We ran r2SCAN meta-GGA on substitutional As on the Si site paired with substitutional C on the O site in alpha-quartz silica [#154] (total magnetic moment 2 μB for q = +3 and 1 μB for q = +2, metastable configuration at q = +2) (remark: it has rearranged away from the named sites; one charge is never the lowest (negative U); the same atoms are lower as another defect; the spin is unsure; the pair isn't bound at some charges; an unsure charge correction) and found that its ΔQ (+3/+2) is 3.60 amu^½ Å and its ΔR$_{max}$ between charge states +3 and +2 is 0.35 angstrom.

When substitutional Ge on the Zn site in zinc telluride (M$_{tot}$ = 0 μ_B at q = +2, M$_{tot}$ = 1 μ_B at q = +1) is calculated with r2SCAN meta-GGA, the ΔQ (+2/+1) is 3.12 amu^½ Å and the ΔR$_{max}$ between charge states +2 and +1 is 0.11 angstrom.

We ran DD-r2SCAN on a substitutional Te dopant paired with an interstitial C atom in silicon (M$_{tot}$ = 1 μ_B at q = +1, M$_{tot}$ = 0 μ_B at q = 0) and found that its ΔQ (+1/0) is 1.04 amu^½ Å and its ΔR$_{max}$ between charge states +1 and 0 is 0.10 angstrom.

When the O self-interstitial in magnesium oxide (M$_{tot}$ = 1 μ_B at q = +1, M$_{tot}$ = 0 μ_B at q = 0) is calculated with r2SCAN meta-GGA, the ΔQ (+1/0) is 1.11 amu^½ Å and the ΔR$_{max}$ between charge states +1 and 0 is 0.11 angstrom.

When H interstitial near the o-HfO$_{2}$(100)/a-Al$_{2}$O$_{3}$ interface (d = 3.5 Å from interface 1 into a-Al$_{2}$O$_{3}$, bonding: 1 O (q = +1), 2 Al (q = -1)) is calculated with HSE06 hybrid DFT (remark: one site in one model; its depth differs with its charge; this method missed its lab check; includes rebonding), the ΔQ (+1/-1) is 9.9 amu^½ Å.

We ran r2SCAN meta-GGA on substitutional Si on the Al site paired with an Al vacancy in aluminum nitride (M$_{tot}$ = 3 μ_B at q = +1, M$_{tot}$ = 2 μ_B at q = 0) (remark: the spin is unsure) and found that its ΔQ (+1/0) is 0.80 amu^½ Å and its ΔR$_{max}$ between charge states +1 and 0 is 0.06 angstrom.

We ran HSE06 hybrid DFT on Mg on In's site in bixbyite In2O3 [Ia-3] (on the In site with 6 O neighbours at a mean 2.19 Å, net spin 2 μB at charge +1 and 1 μB at charge 0) (remark: the same atoms are lower as another defect) and found that its ΔQ (+1/0) is 3.57 amu^½ Å and its ΔR$_{max}$ between charge states +1 and 0 is 0.24 angstrom.

When an interstitial O atom near the interface of Al$_{2}$O$_{3}$ with Al$_{0.25}$Ga$_{0.75}$N(0001) (5.9 Å into the Al0.25Ga0.75N from interface 1, the Ga face, (0001), of Al0.25Ga0.75N against Al2O3, bonded to 1 Al + 3 Ga at charge +2, bonded to 1 Al + 2 Ga at charge -2) is calculated with HSE06 hybrid DFT (remark: one site in one model; its depth differs with its charge; this method missed its lab check; includes rebonding), the ΔQ (0/-2) is 13.2 amu^½ Å.

When substitutional Mg on the Zr site in monoclinic zirconia (M$_{tot}$ = 2 μ_B at q = +2, M$_{tot}$ = 1 μ_B at q = +1) is calculated with HSE06 hybrid DFT (remark: the same atoms are lower as another defect), the ΔQ (+2/+1) is 2.57 amu^½ Å and the ΔR$_{max}$ between charge states +2 and +1 is 0.15 angstrom.

When substitutional Mg on the Si site paired with an interstitial F atom in 4H-silicon carbide (Si_k site, net magnetic moment 1 μB when the charge is 0 and 0 μB when it is -1) is calculated with r2SCAN meta-GGA, the ΔQ (0/-1) is 3.12 amu^½ Å and the ΔR$_{max}$ between charge states 0 and -1 is 0.66 angstrom.

We ran r2SCAN meta-GGA on substitutional Ca on the Y site in cubic yttrium oxide (yttrium site having 6 oxygen neighbours, mean distance 2.28 Å, excess of spin-up over spin-down worth 1 μB at charge 0 and 0 μB at charge -1) (remark: the same atoms are lower as another defect; depends on the cell's size) and found that its ΔQ (0/-1) is 0.31 amu^½ Å and its ΔR$_{max}$ between charge states 0 and -1 is 0.01 angstrom.

When substitutional C on the O site paired with substitutional La on the Hf site in monoclinic hafnium oxide [#14] (4-coordinate O site, mean O–Hf bond length 2.20 Å, spin-only moments 0 μB (charge -1) and 1 μB (charge -2), charge -2 in a higher-lying local minimum) is calculated with r2SCAN meta-GGA, the ΔQ (-1/-2) is 5.69 amu^½ Å and the ΔR$_{max}$ between charge states -1 and -2 is 0.53 angstrom.

When Cr on Sn's site in rutile SnO2 [P42/mnm] (net spin 2 μB at charge 0 and 3 μB at charge -1) is calculated with r2SCAN meta-GGA, the ΔQ (0/-1) is 0.99 amu^½ Å and the ΔR$_{max}$ between charge states 0 and -1 is 0.08 angstrom.

We ran r2SCAN meta-GGA on substitutional Au on the Al site in α-alumina [#167] (M$_{tot}$ = 2 μ_B at q = 0, M$_{tot}$ = 1 μ_B at q = -1) and found that its ΔQ (0/-1) is 2.94 amu^½ Å and its ΔR$_{max}$ between charge states 0 and -1 is 0.18 angstrom.

When substitutional As on the N site paired with the N self-interstitial in gallium nitride (total magnetic moment 0 μB for q = +1 and 1 μB for q = 0, metastable configuration at q = +1) is calculated with HISS (remark: the pair isn't bound at some charges), the ΔQ (+1/0) is 1.21 amu^½ Å and the ΔR$_{max}$ between charge states +1 and 0 is 0.06 angstrom.

When C interstitial near the amorphous HfO$_{2}$/amorphous In$_{3}$GaZn$_{2}$O$_{8}$ interface (0.9 Å into the amorphous In3GaZn2O8 from interface 2, bonded to 3 O at charge +4, bonded to 1 In + 2 O at charge +2) is calculated with HSE06 hybrid DFT (remark: one site in one model; one charge is only metastable; the glass itself may hold the carrier; includes a wider rearrangement of the stack; not converged with the cell's size; its depth differs with its charge; this method missed its lab check; includes rebonding), the ΔQ (+4/+2) is 38.2 amu^½ Å.